DFT results

| Formula | Symmetry | Case | Functional | Remark | Result |
|---|---|---|---|---|---|
| MnHfF6 | Fm-3m, No. 225 | neutral Mn vacancy (V_Mn), 32-atom cell | r2SCAN meta-GGA | - | net spin magnetic moment per cell 13 μB; largest local magnetic moment (spin contribution) 3.860 μB |
| Ba3InS4Cl | I4/mcm, No. 140 | neutral In vacancy (V_In), 36-atom cell | DFT-LDA | - | net spin magnetic moment per cell 1 μB; largest local magnetic moment (spin contribution) 0.401 μB |
| U3H2O10 | P-1, No. 2 | O-site P (P_O) (site 5 of 5), 1 in 20 | TASK | - | net spin magnetic moment per cell 0.997 μB; largest local magnetic moment (spin contribution) 0.443 μB |
| MgCd2S3 | P3m1, No. 156 | S-site Bi (Bi_S) (site 1 of 6), 1 in 18 | PBEsol+SOC | - | net spin magnetic moment per cell 0.981 μB; largest local magnetic moment (spin contribution) 0.278 μB; maximum magnitude of the site-projected orbital moment 0.220 μB |
| 2H-YCuO2 | P63/mmc, No. 194 | Y-site Pb (Pb_Y), 1 in 8 | DFT-LDA | doubtful | net spin magnetic moment per cell 0.114 μB; largest local magnetic moment (spin contribution) 0.022 μB |
| ordered Mg0.4Cd0.6S0.6Se0.4 | Imm2, No. 44 | S-site As (As_S) (site 2 of 3), 1 in 9 | GGA-PBEsol | - | net spin magnetic moment per cell 1 μB; largest local magnetic moment (spin contribution) 0.347 μB |
| Ta2O5 | Pmmn | Pt substituting for Ta, 25% Pt | r2SCAN meta-GGA | doubtful: the moment doesn't fit the electron count, so bands are partly filled on this k-mesh | net spin magnetic moment per cell 0.878 μB; largest local magnetic moment (spin contribution) 0.502 μB |
| Ca3CoRhO6 | R-3c, No. 167 | neutral Co vacancy (V_Co), 44-atom cell | HSE06 hybrid DFT | - | net spin magnetic moment per cell 15 μB; largest local magnetic moment (spin contribution) 3.012 μB |
| orthorhombic magnesium metasilicate perovskite | - | Mg-site W (W_Mg), 1 in 8 | r2SCAN meta-GGA | - | net spin magnetic moment per cell 2 μB |
| vanadium(IV) oxyfluoride | P1, No. 1 | vanadium-site Fe (Fe_V) (site 4 of 4), 1 in 12 | GGA-PBEsol | doubtful: the cell isn't fully relaxed | net spin magnetic moment per cell 13.35 μB; largest local magnetic moment (spin contribution) 3.552 μB |
| double perovskite Sr2GdRuO6 | - | neutral Gd-on-Ru antisite defect (Gd_Ru), 40-atom cell | SCAN+rVV10 | not the ground state | net spin magnetic moment per cell 42 μB; largest local magnetic moment (spin contribution) 6.828 μB |
| Na2PbI4 | Cmmm, No. 65 | Pb-site Ag (Ag_Pb), 1 in 4 | r2SCAN meta-GGA | - | net spin magnetic moment per cell 1 μB; largest local magnetic moment (spin contribution) 0.202 μB |
| ScAlO3 perovskite | Pnma | Mn substituting for Al, 1 in 8 | GGA-PBEsol | - | net spin magnetic moment per cell 4 μB; largest local magnetic moment (spin contribution) 3.227 μB |
| CrPd5Te | P4/mmm, No. 123 | Te-site I (I_Te), 1 in 4 | HSE06 hybrid DFT | not the ground state | net spin magnetic moment per cell 15.37 μB; largest local magnetic moment (spin contribution) 3.624 μB |
| cubic double perovskite strontium aluminum niobate | - | Nb-site Hf (Hf_Nb), 1 in 4 | GGA-PBEsol | doubtful | net spin magnetic moment per cell 0.296 μB; largest local magnetic moment (spin contribution) 0.026 μB |
| Ga6AlAs4Sb3 | Cm | neutral Ga-on-As antisite (site 1 of 4), 42-atom cell | r2SCAN+D3(BJ) | doubtful: the moment doesn't fit the electron count, so bands are partly filled on this k-mesh | net spin magnetic moment per cell 0.629 μB; largest local magnetic moment (spin contribution) 0.071 μB |
| bismuth orthosilicate | I-43d, No. 220 | Si-site Be (Be_Si), 1 in 6 | r2SCAN+rVV10 | - | net spin magnetic moment per cell 2 μB; largest local magnetic moment (spin contribution) 0.147 μB |
| In2Ga5P6As | P1, No. 1 | neutral Ga vacancy (V_Ga) (site 1 of 5), 42-atom cell | SCAN+rVV10 | doubtful | net spin magnetic moment per cell 0.999 μB; largest local magnetic moment (spin contribution) 0.154 μB |
| CsKCdSn | Amm2, No. 38 | neutral K vacancy (V_K), 32-atom cell | EV93 | - | net spin magnetic moment per cell 0.997 μB; largest local magnetic moment (spin contribution) 0.096 μB |
| Li2BF5 | I41/amd, No. 141 | neutral F vacancy (V_F) (4-fold site), 32-atom cell | LAK | - | net spin magnetic moment per cell 1 μB; largest local magnetic moment (spin contribution) 0.038 μB |
| CuC4N2H4Cl2 | - | neutral Cl vacancy (V_Cl) in a sheet, 26-atom cell | PBEsol+SOC | - | net spin magnetic moment per cell 0.997 μB; largest local magnetic moment (spin contribution) 0.314 μB; maximum magnitude of the site-projected orbital moment 0.010 μB |
| Ca2NI | P63/mmc, No. 194 | Ca-site La (La_Ca), 1 in 16 | DD-r2SCANH | doubtful | net spin magnetic moment per cell 0.500 μB; largest local magnetic moment (spin contribution) 0.032 μB |
| ScInGaN3 | P3m1 | neutral Sc vacancy (site 1 of 2), 36-atom cell | r2SCAN meta-GGA | doubtful: the moment doesn't fit the electron count, so bands are partly filled on this k-mesh | net spin magnetic moment per cell 2.866 μB; largest local magnetic moment (spin contribution) 0.716 μB |
| chalcopyrite magnesium silicon arsenide | I-42d, No. 122 | As-site Sn (Sn_As), 12.5% Sn | LMBJ | - | net spin magnetic moment per cell 1 μB; largest local magnetic moment (spin contribution) 0.326 μB |
| Mg3VO4 | Pm-3m, No. 221 | vanadium-site Cr (Cr_V), 1 in 4 | LAK | - | net spin magnetic moment per cell 1 μB |
| InS | Pnnm | Ca substituting for In, 1 in 16 | SOGGA11 | - | net spin magnetic moment per cell 0.999 μB; largest local magnetic moment (spin contribution) 0.219 μB |
| CsKNiC4N4 | C2/c | neutral K vacancy, 44-atom cell | HSE06 hybrid DFT | - | net spin magnetic moment per cell 1 μB |
| Ba3Sb2P | P-62m, No. 189 | Sb-site Sn (Sn_Sb), 25% Sn | GGA-PBEsol | doubtful: the moment doesn't fit the electron count, so bands are partly filled on this k-mesh | net spin magnetic moment per cell 0.888 μB; largest local magnetic moment (spin contribution) 0.187 μB |
| CsGdS2 | P63/mmc, No. 194 | S-site P (P_S), 1 in 16 | GGA-PBEsol | - | net spin magnetic moment per cell 55 μB; largest local magnetic moment (spin contribution) 6.928 μB |
| monoclinic iron(III) arsenate | - | Fe-site Ni (Ni_Fe), 1 in 8 | HSE06 hybrid DFT | not the ground state; doubtful: a missing or small moment may come from starting with too little spin, or none | net spin magnetic moment per cell 36 μB |
| orthorhombic stannous sulfide | Pnma, No. 62 | Sn-site Ir (Ir_Sn), 1 in 16 | BLYP | - | net spin magnetic moment per cell 1 μB; largest local magnetic moment (spin contribution) 0.499 μB |
| Mo3VTe8 | P-6m2, No. 187 | neutral vanadium-on-Te antisite defect (site 1 of 4), 36-atom cell | rVV10 | doubtful: the moment doesn't fit the electron count, so bands are partly filled on this k-mesh | net spin magnetic moment per cell 3.375 μB; largest local magnetic moment (spin contribution) 0.986 μB |